Computed values

| compound | symmetry | system | theory | remark | result |
|---|---|---|---|---|---|
| triclinic Zn(IO₃)₂·2H₂O | No. 2 | - | r²SCAN+rVV10 | - | net magnetic moment 0.00 μB per atom |
| BaAg12 | I4/mmm | (100) surface | DFT-r2SCAN | - | adsorption energy of whole H2O in r2SCAN -0.68 eV |
| trigonal CuAl₃₅As₃₆ | No. 164 | - | DFT-PBEsol | - | calculated band gap 0.00 eV |
| α-copper indium diselenide | - | (111)-oriented surface | DFT-r2SCAN | - | surface energy 0.52 J/m² |
| monoclinic BaPt(PO₄)₂ | No. 12 | - | r²SCAN+rVV10 | - | net magnetic moment 0.00 μB per atom |
| orthorhombic YRhO₃ | No. 62 | - | DFT-HSE06 | - | calculated least direct gap 2.68 eV; density 7.06 g/cm³; energy above competing phases -53 meV/atom |
| triclinic BaMg₈Zn₁₅S₂₄ | No. 1 | - | r²SCANh | - | calculated band gap with spin-orbit coupling 3.74 eV; density 3.39 g/cm³; energy above competing phases 55 meV/atom |
| Nb2Ru3Sn2 | R3m | - | DFT-r2SCAN | - | formation energy -0.38 eV per atom |
| rhombohedral Ba₂₄Sr₇GeO₃₂ | No. 160 | - | DFT-r2SCAN | - | shear modulus 28 GPa; Young's modulus 75 GPa |
| orthorhombic Ag₂MgIn₂S₅ | No. 20 | - | DFT-r2SCAN | - | net magnetic moment 0.00 μB per atom |
| tetragonal Ca₂MgCu₂ | No. 127 | - | r²SCAN+rVV10 | - | density 3.37 g/cm³; energy above competing phases 33 meV/atom; cohesive energy 2.97 eV/atom; states at Fermi level 0.53 per eV per atom |
| Fe2B2O5 | P-1 | - | DFT-r2SCAN | - | volume 10.0 Å³ per atom |
| K2PdO2 | Immm | - | DFT-r2SCAN | - | formation energy -1.20 eV per atom |
| rhombohedral scandium carbodiimide | No. 167 | Al interstitial (Alᵢ) | DFT-r2SCAN | - | change of the cell's net moment with one Al atom added 1 μB |
| rhombohedral Mg₁₆B₁₄₄PN₁₅ | No. 160 | - | DFT-r2SCAN | - | volume 8.0 Å³ per atom |
| tetragonal Mg₈BeZn₇Si₁₆As₃₂ | No. 82 | - | r²SCANh | - | volume 22.2 Å³ per atom |
| rhombohedral MgAg₃In₃ | No. 148 | - | DFT-r2SCAN | - | volume 22.2 Å³ per atom |
| MgAg2Zn | Fm-3m | (110) surface | r²SCAN+rVV10 | - | surface energy 1.18 J/m² |
| tetragonal NdCu₉Sn₄ | No. 140 | (001)-oriented surface | DFT-r2SCAN | - | surface energy 0.89 J/m² |
| hexagonal Ni₂Sn | No. 194 | (112̄4)-oriented surface, spin polarisation off | DFT-r2SCAN | - | work function 4.50 eV |
| tetragonal LaFe₂Si₂ | No. 139 | - | DFT-r2SCAN | - | volume 17.1 Å³ per atom |
| tetragonal Sc₄ZrN₄ | No. 87 | - | DFT-PBEsol | - | net magnetic moment 0.00 μB per atom |
| triclinic Al₇CrRu₈O₃₂ | No. 2 | - | DFT-r2SCAN | - | formation energy -1.94 eV per atom |
| hexagonal SrIn₃ | No. 194 | (202̄1)-oriented surface | DFT-PBEsol | - | work function 3.47 eV |
| monoclinic La₂CrO₆ | No. 15 | - | DFT-r2SCAN | - | density 5.51 g/cm³; energy above competing phases -91 meV/atom; cohesive energy 6.19 eV/atom |
| Sr32HfV7N32 | P1 | - | HSEsol | the magnetic order is undecided | net magnetic moment 0.01 μB per atom |
| Ba2CaTeO6 | Fm-3m | - | r²SCAN+U, scaled to measurement | - | energy of Mn²⁺'s emission from r2SCAN+U 2.35 eV |
| Zr4RhAg | P4/mmm | (001) surface, slab: large | RPBE | - | adsorption energy of H by RPBE -0.696 eV |
| trigonal TlSn₂Te₃ | No. 164 | - | DFT-r2SCAN | - | shear modulus 14 GPa; Young's modulus 36 GPa |
| Al7CrTa16O48 | Fmmm | - | DFT-r2SCAN | - | bulk modulus 257 GPa |
| triclinic PdSc₇B₂₄O₄₈ | No. 1 | - | DFT-HSE06 | - | calculated band gap 2.57 eV |
| orthorhombic Sc₃Ag₄Al₄ | No. 71 | (001)-oriented surface | DFT-r2SCAN | - | work function 3.53 eV |